AuZn2 (space group I4/mmm) was studied in r²SCAN, where its CIE L* equals 86, its colour parameter a* equals 11, its colour coordinate b* equals 4 and its CIE 1976 a,b chroma equals 12. Within r²SCAN, VRhIrPt (space group Pmmm) is found to have a CIE L* of 87, a colour parameter a* of 0.00, a colour coordinate b* of -1 and a CIE 1976 a,b chroma of 1. Ti2AuAl (space group P4/mmm) was studied in r²SCAN, where its CIE L* equals 74, its colour parameter a* equals 4, its colour coordinate b* equals 2 and its CIE 1976 a,b chroma equals 5. Nb4Mn5Al (space group P4/mmm) was studied in r²SCAN, where its CIE L* equals 81, its colour parameter a* equals 0.00, its colour coordinate b* equals 0.00 and its CIE 1976 a,b chroma equals 1. Ti2NbGe (space group P4/mmm) was studied in r²SCAN, where its CIE L* equals 81, its colour parameter a* equals -1, its colour coordinate b* equals 2 and its CIE 1976 a,b chroma equals 2. La3Mg2Sn4 (space group C2/m) was studied in r²SCAN, where its CIE L* equals 76, its colour parameter a* equals 0.00, its colour coordinate b* equals -2 and its CIE 1976 a,b chroma equals 2. Within r2SCAN+rVV10, KSn2P2 (space group R-3m) is found to have a CIE L* of 67, a colour parameter a* of -4, a colour coordinate b* of -1 and a CIE 1976 a,b chroma of 4. Within r²SCAN, MgRhGa4 (space group Pmma) is found to have a CIE L* of 83, a colour parameter a* of -1, a colour coordinate b* of -1 and a CIE 1976 a,b chroma of 1. MnAl3 (space group I4/mmm) was studied in r²SCAN, where its CIE L* equals 82, its colour parameter a* equals -2, its colour coordinate b* equals -2 and its CIE 1976 a,b chroma equals 2. Within r²SCAN, Sc3Pd4 (space group R-3) is found to have a CIE L* of 71, a colour parameter a* of 0.00, a colour coordinate b* of 1 and a CIE 1976 a,b chroma of 1. Within r²SCAN, Ta3SnC2 (space group P63/mmc) is found to have a CIE L* of 81, a colour parameter a* of 0.00, a colour coordinate b* of 5 and a CIE 1976 a,b chroma of 5. Sc3ZrGa12 (space group P4/mmm) was studied in r²SCAN, where its CIE L* equals 85, its colour parameter a* equals -1, its colour coordinate b* equals -2 and its CIE 1976 a,b chroma equals 2. CaLa4Bi5 (space group Immm) was studied in r2SCAN+rVV10, where its CIE L* equals 63, its colour parameter a* equals 3, its colour coordinate b* equals -6 and its CIE 1976 a,b chroma equals 7. NiIrB (space group F-43m) was studied in r²SCAN, where its CIE L* equals 85, its colour parameter a* equals -1, its colour coordinate b* equals 12 and its CIE 1976 a,b chroma equals 12. Within r²SCAN, V4W4Mo5 (space group C2/m) is found to have a CIE L* of 80, a colour parameter a* of 1, a colour coordinate b* of 1 and a CIE 1976 a,b chroma of 2. Within r²SCAN, La3Zn4In7 (space group C2/m) is found to have a CIE L* of 82, a colour parameter a* of 1, a colour coordinate b* of 1 and a CIE 1976 a,b chroma of 2. Within r²SCAN, Ba2Cu5Zn5 (space group Pmmm) is found to have a CIE L* of 84, a colour parameter a* of 5, a colour coordinate b* of 5 and a CIE 1976 a,b chroma of 7. Within r²SCAN, LaIrPN (space group P4/nmm) is found to have a CIE L* of 67, a colour parameter a* of 3, a colour coordinate b* of 9 and a CIE 1976 a,b chroma of 9. Au2InAlSe4 (space group I-4) was studied in r2SCAN+rVV10, where its CIE L* equals 62, its colour parameter a* equals 5, its colour coordinate b* equals 8 and its CIE 1976 a,b chroma equals 9. Within r²SCAN, CaGaGe (space group P63/mmc) is found to have a CIE L* of 77, a colour parameter a* of 1, a colour coordinate b* of 1 and a CIE 1976 a,b chroma of 2. Sr2Pd2Cu (space group Immm) was studied in r²SCAN, where its CIE L* equals 72, its colour parameter a* equals 3, its colour coordinate b* equals 2 and its CIE 1976 a,b chroma equals 3. Within r²SCAN, TiFeIrSn (space group F-43m) is found to have a CIE L* of 74, a colour parameter a* of 4, a colour coordinate b* of -2 and a CIE 1976 a,b chroma of 4. Within r²SCAN, Y4Pt2Zn5 (space group P2/m) is found to have a CIE L* of 79, a colour parameter a* of 4, a colour coordinate b* of 5 and a CIE 1976 a,b chroma of 6. Within r²SCAN, Hf2Ag (space group I4/mmm) is found to have a CIE L* of 76, a colour parameter a* of 3, a colour coordinate b* of -4 and a CIE 1976 a,b chroma of 5. SrMg2PtSi (space group I4mm) was studied in r²SCAN, where its CIE L* equals 80, its colour parameter a* equals -2, its colour coordinate b* equals 0.00 and its CIE 1976 a,b chroma equals 2. Within r²SCAN, Ca6Zn5In (space group Cmmm) is found to have a CIE L* of 78, a colour parameter a* of -4, a colour coordinate b* of -5 and a CIE 1976 a,b chroma of 6. TiPd5Cu4 (space group P4/mmm) was studied in r²SCAN, where its CIE L* equals 82, its colour parameter a* equals 1, its colour coordinate b* equals 6 and its CIE 1976 a,b chroma equals 6. NaSn5 (space group P-421m) was studied in r²SCAN, where its CIE L* equals 79, its colour parameter a* equals 0.00, its colour coordinate b* equals -3 and its CIE 1976 a,b chroma equals 3. La2Pt3SnGe4 (space group P-4m2) was studied in r²SCAN, where its CIE L* equals 77, its colour parameter a* equals 1, its colour coordinate b* equals 2 and its CIE 1976 a,b chroma equals 3. Sc2Cu2Sn (space group Cmmm) was studied in r²SCAN, where its CIE L* equals 76, its colour parameter a* equals 0.00, its colour coordinate b* equals 5 and its CIE 1976 a,b chroma equals 5. Ba2Pd6AlB (space group R-3m) was studied in r²SCAN, where its CIE L* equals 76, its colour parameter a* equals 2, its colour coordinate b* equals 0.00 and its CIE 1976 a,b chroma equals 2. Within r²SCAN, CoNi6Al (space group P4/mmm) is found to have a CIE L* of 85, a colour parameter a* of -1, a colour coordinate b* of 2 and a CIE 1976 a,b chroma of 2.